First-principles data

Within DFT (r2SCAN), monoclinic Y4Mg3Ru2 (P2/m, No. 10) is found to have a volume of 25 Å³ per atom.

Within DFT (r2SCAN), tetragonal LaCo2Ge2 (I4/mmm, No. 139) is found to have an elastic constant (C11) of 201 GPa, an elastic constant (C12) of 49.5 GPa, an elastic constant (C13) of 75.0 GPa, an elastic constant (C33) of 146 GPa, an elastic constant (C44) of 74.9 GPa and an elastic constant (C66) of 66.7 GPa.

Within r²SCAN+U, cubic TiVF6 (Fm-3m, No. 225) is found to have an electron density of states mass of 7.5 m_e, an effective density of conduction states at 300 K of 5.1e+20 per cm³, a distance to the next conduction band of its spin of 0.02 eV, a distance to the conduction bottom of the other spin of 0.45 eV, a hole mass of 6.8 m_e and a hole density of states mass of 21 m_e.

BaAg2SiO4 (I222) was studied in DFT (r2SCAN), where its field gradient Vzz (Ag) equals 13.1 ×10²¹ V/m², its field gradient's asymmetry (Ag) equals 0.60, its field gradient Vzz (Ba) equals -9.65 ×10²¹ V/m², its field gradient's asymmetry (Ba) equals 0.13, its quadrupole coupling size (Ba) equals 55.1 MHz and its highest NQR line (Ba) equals 27.6 MHz.

Within DFT (r2SCAN), NbNi3Se4 (P-43m) is found to have an elastic constant (C11) of 86.3 GPa, an elastic constant (C12) of 23.1 GPa and an elastic constant (C44) of 14.1 GPa.

monoclinic Ge5Se6 (C2/m, No. 12) was studied in DFT (r2SCAN), where its states at the Fermi level equals 0.38 per eV per atom.

monoclinic Rb2LiPa2Se6 (C2/m, No. 12) was studied in r²SCAN+rVV10, where its magnetisation equals 0.033 T.

trigonal Ti2Rh3Zn (P-3m1, No. 164) was studied in DFT (r2SCAN), where its electrons per atom (filled shells, Ti 3d) equals 2.8, its band centre from the Fermi level (filled shells, Ti 3d) equals -3.13 eV, its electrons per atom (filled shells, Rh 4d) equals 8.4, its band centre from the Fermi level (filled shells, Rh 4d) equals -3.49 eV, its electrons per atom (filled shells, Zn 3d) equals 10 and its band centre from the Fermi level (filled shells, Zn 3d) equals -7.56 eV.

Within DFT (r2SCAN), hexagonal TaCoGa (P-62m, No. 189) is found to have a mean Bader basin volume (Ta) of 14.4 Å³, a mean Bader basin volume (Co) of 13.8 Å³ and a mean Bader basin volume (Ga) of 13.8 Å³.

Within r²SCAN+rVV10, orthorhombic RbNa2Bi (Pmmn, No. 59) is found to have a mean electron effective mass of 0.09 electron masses.

Within DFT (r2SCAN), orthorhombic La3P2O (Pnma, No. 62) is found to have a field gradient Vzz (O) of -0.18 ×10²¹ V/m², a field gradient's asymmetry (O) of 0.45, a quadrupole coupling size (O) of 0.113 MHz and a highest NQR line (O) of 0.033 MHz.

Within r²SCAN+rVV10, scheelite-type NH4TcO4 is found to have a quadrupole coupling size (H) of 0.208 MHz, a highest NQR line (H) of 0.157 MHz, a field gradient Vzz (Tc) of 0.64 ×10²¹ V/m², a field gradient's asymmetry (Tc) of 0.00, a quadrupole coupling size (Tc) of 2.00 MHz and a highest NQR line (Tc) of 0.333 MHz.

Within r²SCAN+rVV10, rhombohedral MnCr2GeTe6 (R3, No. 146) is found to have a sizes of spin moments (with spin-orbit coupling, Mn) of 3.95 μB, a sizes of spin moments (with spin-orbit coupling, Cr) of 3.24 μB, a sizes of spin moments (with spin-orbit coupling, Te) of 0.18 μB and a net spin moment (with spin-orbit coupling) of 9.51 μB per formula unit.

orthorhombic Ce4CmO9 (Imm2, No. 44) was studied in r²SCAN+U, where its formation energy equals -3.7 eV per atom.

cubic WRu3 (Pm-3m, No. 221) was studied in DFT (r2SCAN), where its reflectance (450 nm) equals 66 %, its reflectance (550 nm) equals 67 %, its reflectance (633 nm) equals 67 % and its reflectance (650 nm) equals 67 %.

Within DFT (r2SCAN), monoclinic Ca8Ga2Ge (C2/m, No. 12) is found to have a log moment slope with log volume of 0.76 and a hydrostatic bulk modulus of 26.3 GPa.